First-principles data

* incoming Al atom adsorbed on Rh(211) with 5.6 Al per nm² already on the surface, simulation cell of 1.07 nm² in the surface plane: r2SCAN+rVV10//rev-vdW-DF2 (remark: the same calculation in rev-vdW-DF2 missed its lab check on clean surfaces; the slab's lower magnetic state isn't used) formation energy (against Al(s)) -1.45 eV, change in adsorption energy from the clean surface (positive if weaker) 0.77 eV